Calculated properties

nitrogen-decorated oxygen vacancy close to the a-Al$_2$O$_3$/bixbyite-In$_2$O$_3$(001) interface, distance from interface 1 into the amorphous Al$_2$O$_3$: 1.2 Å / TASK (remark: one site in one model; shallow levels aren't counted; the passivant doesn't stay bonded at the defect; includes a wider rearrangement of the stack; a more oxidized form may be more stable) / q$_{stable}$ (E$_F$ = E$_{VBM}$ of bixbyite In$_2$O$_3$): 5 e